First-principles data

AlN (aluminum nitride), scandium substituting for aluminum adjacent to a missing nitrogen atom, charge +2, spin 1/2, about Cs symmetry, nucleus: Al with 4 N at 1.86 to 1.91 Å, 6.17 Å from the atom with the most spin, mean of 2 alike by r²SCAN on HSE06 geometries => ²⁷Al quadrupolar coupling constant -3.44 MHz, Voronoi spin population of the atom 0.003 electrons
theta-Al2O3 (C2/m), N on O's site next to N on O's site, charge +1, spin 1/2, on the O site with 3 Al at a mean 1.79 Å and the O site with 3 Al at a mean 1.79 Å, about C2h symmetry, nucleus: Al with 4 O at 1.75 to 1.80 Å, 4.56 Å from the atom with the most spin, mean of 4 alike by r²SCAN on HSE06 geometries (remark: this charge is never the stable one) => ²⁷Al quadrupolar coupling constant 5.78 MHz, Voronoi spin population of the atom 0.001 electrons